Computed values

HISS predicts that CoLa2Ba (space group R3m, #160) has an average DOS within approximately ±0.4 eV of the Fermi level of 0.831 states/eV per atom.
BEEF-vdW gives the point defect Sb(Te) in MnPd2Te4 (space group I4_1/amd, #141) (substitution level 1/16) an average DOS within approximately ±0.4 eV of the Fermi level of 0.644 states/eV per atom, a spin polarization near the Fermi level of -13.19 %, a net spin magnetization integrated over the cell of 10.56 Bohr magnetons and a maximum site-projected spin moment of 3.142 Bohr magnetons.